When Hg$_2$TeS (#115) is calculated with r2SCAN+rVV10, the average Bader charge of Hg is 0.38 e, the average Bader charge of Te is -0.15 e and the average Bader charge of S is -0.60 e. We ran r2SCAN+U on NpK$_2$O$_2$Br$_4$ (#12) and found that its average Bader charge of K is 0.88 e, its average Bader charge of Np is 2.63 e, its average Bader charge of O is -0.86 e and its average Bader charge of Br is -0.67 e. When CdK$_2$Br$_3$Cl (#71) is calculated with r2SCAN+rVV10, the average Bader charge of K is 0.88 e, the average Bader charge of Cd is 1.13 e, the average Bader charge of Br is -0.72 e and the average Bader charge of Cl is -0.73 e. When PmAsO$_4$ (#141) is calculated with r2SCAN, the average Bader charge of Pm is 2.33 e, the average Bader charge of As is 2.84 e and the average Bader charge of O is -1.29 e. When Bi$_2$CuLa (#129) is calculated with r2SCAN+rVV10, the average Bader charge of La is 1.46 e, the average Bader charge of Cu is -0.18 e and the average Bader charge of Bi is -0.64 e. When YPm$_4$Ce$_3$N$_8$ (#166) is calculated with r2SCAN, the average Bader charge of Ce is 1.84 e, the average Bader charge of Pm is 1.78 e, the average Bader charge of Y is 1.94 e and the average Bader charge of N is -1.82 e. We ran r2SCAN+rVV10 on PuAg$_2$Br$_6$ (#14) and found that its average Bader charge of Ag is 0.54 e, its average Bader charge of Pu is 2.04 e and its average Bader charge of Br is -0.52 e. We ran r2SCAN on Ag6Au2Al (C2/m) and found that its average Bader charge of Ag is 0.00 e, its average Bader charge of Au is -0.87 e and its average Bader charge of Al is 1.72 e. We ran r2SCAN on RhRuV (#194) and found that its average Bader charge of V is 1.23 e, its average Bader charge of Ru is -0.41 e and its average Bader charge of Rh is -0.82 e. We ran r2SCAN on HfCo5 (P6/mmm) and found that its average Bader charge of Hf is 1.68 e and its average Bader charge of Co is -0.34 e. We ran r2SCAN on Mn$_2$Cr$_3$V (#8) and found that its average Bader charge of V is 0.48 e, its average Bader charge of Cr is 0.00 e and its average Bader charge of Mn is -0.24 e. We ran r2SCAN+U+rVV10 on SnFe$_2$Br$_8$ (#12) and found that its average Bader charge of Fe is 1.40 e, its average Bader charge of Sn is 1.24 e and its average Bader charge of Br is -0.50 e. When CaPdCl6 (P-31c) is calculated with r2SCAN+rVV10, the average Bader charge of Ca is 1.59 e, the average Bader charge of Pd is 1.04 e and the average Bader charge of Cl is -0.44 e. When Ti$_3$Hf$_2$Si$_4$ (#14) is calculated with r2SCAN, the average Bader charge of Hf is 1.42 e, the average Bader charge of Ti is 1.20 e and the average Bader charge of Si is -1.61 e. We ran r2SCAN on TaRhCa$_2$O$_6$ (#14) and found that its average Bader charge of Ca is 1.61 e, its average Bader charge of Rh is 1.42 e, its average Bader charge of Ta is 2.95 e and its average Bader charge of O is -1.26 e. We ran r2SCAN on In$_3$CuLa$_3$ (#12) and found that its average Bader charge of La is 1.34 e, its average Bader charge of Cu is -0.71 e and its average Bader charge of In is -1.11 e. We ran r2SCAN+rVV10 on In3AlCl6 (Cmc21) and found that its average Bader charge of In is 0.79 e, its average Bader charge of Al is 2.46 e and its average Bader charge of Cl is -0.81 e. We ran r2SCAN on Pd$_3$TiZr$_2$ (#65) and found that its average Bader charge of Zr is 1.42 e, its average Bader charge of Ti is 1.49 e and its average Bader charge of Pd is -1.44 e. We ran r2SCAN on Au$_3$CuCa$_4$ (#25) and found that its average Bader charge of Ca is 1.38 e, its average Bader charge of Cu is -1.01 e and its average Bader charge of Au is -1.50 e. When AlSc$_3$ (#71) is calculated with r2SCAN, the average Bader charge of Al is -2.23 e. We ran r2SCAN on Zn$_{11}$Mg$_3$ (#71) and found that its average Bader charge of Mg is 1.58 e and its average Bader charge of Zn is -0.43 e. We ran r2SCAN on Y$_4$CaS$_7$ (#8) and found that its average Bader charge of Ca is 1.51 e, its average Bader charge of Y is 2.04 e and its average Bader charge of S is -1.38 e. We ran r2SCAN+rVV10 on Rb2SrPbCl6 (P21/c) and found that its average Bader charge of Rb is 0.87 e, its average Bader charge of Sr is 1.62 e, its average Bader charge of Pb is 1.34 e and its average Bader charge of Cl is -0.78 e. When Y2Ru2In (P4/mbm) is calculated with r2SCAN, the average Bader charge of Y is 1.58 e, the average Bader charge of Ru is -1.38 e and the average Bader charge of In is -0.42 e.